r²SCAN+rVV10 run on Ru(0001) bonded to ThO2(110) (remark: this method failed a lab check: a work of adhesion's change between two substrates) finished: work of separation = 1.15 J m-2, work of adhesion (capped at twice the metal surface energy) = 1.15 J m-2, contact angle (CA) = 130 degrees
r²SCAN+rVV10 run on LaInO3(100) on CaZrO3(001) finished: work of separation = 2.62 J m-2, shortest interfacial contact distance = 2.12 angstrom, interface dipole barrier = 0.274 eV
r²SCAN+rVV10 run on Al(110) on AlAs(110) (remark: this method failed a lab check: work of separation) finished: work of separation = 1.15 J m-2
r²SCAN+rVV10 run on hexagonal BN(0001) on SrMg2Sb2(0001) finished: work of separation = 0.302 J m-2, shortest interfacial contact distance = 3.24 angstrom, interface dipole barrier = -0.566 eV
r²SCAN run on hafnium nickel silicide (Hf3NiSi3) (space group C2/m, No. 12) finished: volume per atom = 15.9 Å³/atom
r²SCAN+rVV10 with HSE06 band edges run on InP(110) on top of ScAlN2(110) [wurtzite (10-10)], lattice match 2 finished: valence band discontinuity ΔEv (positive if higher in InP) = 1.21 eV, conduction band discontinuity ΔEc (positive if higher in InP) = -1.62 eV
r²SCAN with HSE06 band edges run on Al3Y on an Al2O3 substrate (remark: a learned potential made the glass; doubtful) finished: hole injection barrier = 4.73 eV
r²SCAN+rVV10 run on HfSiO4(100) on MoSe2(0001) finished: work of separation = 0.387 J m-2, shortest interfacial contact distance = 3.03 angstrom, interface dipole barrier = 0.203 eV
r²SCAN+rVV10 run on P21/c La2SiO5(100) on P63mc CdSe(11-20) finished: work of separation = 0.748 J m-2, shortest interfacial contact distance = 2.35 angstrom, interface dipole barrier = -1.90 eV
r²SCAN+rVV10 run on AlAs(110) on BaCu4S3(011) finished: work of separation = 1.04 J m-2, shortest interfacial contact distance = 2.24 angstrom, interface dipole barrier = 0.295 eV
r²SCAN+rVV10 run on BiFeO3(11-20) on BaSnO3(110) finished: work of separation = 2.67 J m-2, shortest interfacial contact distance = 2.07 angstrom, interface dipole barrier = 0.0719 eV
r²SCAN+rVV10 run on InAs(100) on AgCl(100) finished: work of separation = 0.814 J m-2, shortest interfacial contact distance = 2.52 angstrom, interface dipole barrier = -0.0214 eV
a dielectric-dependent hybrid+SOC run on NaTaO3/KTaO3 on NaTaO3(001) (remark: this method failed a lab check: barrier for electrons) finished: conduction band discontinuity ΔEc (positive if higher in KTaO3) = -0.503 eV
r²SCAN+rVV10 run on P4/mmm CoPt(101) on P63/mmc Ti2GaC(0001) finished: shortest interfacial contact distance = 2.46 angstrom
r²SCAN+rVV10 run on hexagonal CdS(10-10) on Ba2ZnN2(110), lattice match 3 finished: work of separation = 0.814 J m-2, shortest interfacial contact distance = 2.24 angstrom, interface dipole barrier = 2.05 eV
r²SCAN+rVV10 with HSE06 band edges run on MoC(10-11)/SnO(001) (remark: this method failed a lab check: a barrier's change between two metals on one substrate) finished: electron injection barrier = -0.220 eV, hole injection barrier = 0.463 eV
r²SCAN run on La5Ga2Bi intermetallic (space group I4/mcm, No. 140) finished: volume per atom = 31.8 Å³/atom
r²SCAN+rVV10 run on TiRu(110) on AlN(11-20) finished: shortest interfacial contact distance = 1.98 angstrom, interface dipole barrier = 0.788 eV
a dielectric-dependent hybrid+SOC run on β-Al0.75In0.5Ga0.75O3/β-AlGaO3 heterojunction on β-Ga2O3(001) (remark: this method failed a lab check: barrier for holes) finished: valence band discontinuity ΔEv (positive if higher in β-Al0.75In0.5Ga0.75O3) = 0.241 eV
r²SCAN+rVV10 with HSE06 band edges run on Nb2AlC(0001)/AlAs(110) (remark: this method failed a lab check: a barrier's change between two metals on one substrate) finished: electron injection barrier = 0.505 eV, hole injection barrier = 1.47 eV
r²SCAN+rVV10 with HSE06 band edges run on P63/mmc Ti2AlN(0001) on F-43m AlP(110), fit 2 (remark: this method failed a lab check: a barrier's change between two metals on one substrate) finished: electron injection barrier = 0.425 eV, hole injection barrier = 1.84 eV
r²SCAN+rVV10 with HSE06 band edges run on C2/c GdNbO4(010) on P-3m1 CaMg2As2(0001) (remark: 4f levels left out) finished: valence band discontinuity ΔEv (positive if higher in GdNbO4) = -4.63 eV, conduction band discontinuity ΔEc (positive if higher in GdNbO4) = -1.29 eV
r²SCAN+rVV10 run on RuP2(010) on FeAs2(010), lattice match 3 finished: work of separation = 3.62 J m-2, shortest interfacial contact distance = 2.26 angstrom, interface dipole barrier = 0.359 eV
r²SCAN+rVV10 with HSE06 band edges run on CdO(100) on top of ZrSe2(0001) finished: valence band discontinuity ΔEv (positive if higher in CdO) = -0.244 eV, conduction band discontinuity ΔEc (positive if higher in CdO) = -0.211 eV
r²SCAN+rVV10 with HSE06 band edges run on Pm-3m LaMg(100) on Cmce LaOS(201) (remark: this method failed a lab check: a barrier's change between two metals on one substrate) finished: electron injection barrier = 0.437 eV, hole injection barrier = 2.08 eV
r²SCAN run on Ti3In on amorphous ZrO2 (remark: a learned potential made the glass; this method failed a lab check: effective work function on HfO₂) finished: effective work function = 3.83 eV
r²SCAN+rVV10 run on CaSc2O4(001) on ScVO4(110) finished: work of separation = 1.55 J m-2, shortest interfacial contact distance = 1.79 angstrom, interface dipole barrier = -1.66 eV
r²SCAN+rVV10 run on Fm-3m PbTe(100) on Fm-3m PbS(100) finished: work of separation = 0.438 J m-2, shortest interfacial contact distance = 3.32 angstrom, interface dipole barrier = 0.176 eV
r²SCAN+rVV10 with HSE06 band edges run on Cu2WS4/In2Se3-tet bilayer finished: conduction band discontinuity ΔEc (positive if higher in Cu2WS4) = 0.144 eV
r²SCAN+rVV10 run on RuSb2(010) on CuInSe2(101) finished: work of separation = 0.723 J m-2, shortest interfacial contact distance = 2.54 angstrom, interface dipole barrier = -0.0907 eV
r²SCAN run on TlW on a ZrO2 substrate (remark: a learned potential made the glass) finished: vacuum work function of the separated metal slab = 3.76 eV, work of adhesion Wad for rigid separation = 0.608 J m-2
r²SCAN+rVV10 run on LiZnP(110) on Ca3AsN(001), lattice match 2 finished: work of separation = 1.23 J m-2, shortest interfacial contact distance = 1.98 angstrom, interface dipole barrier = 1.85 eV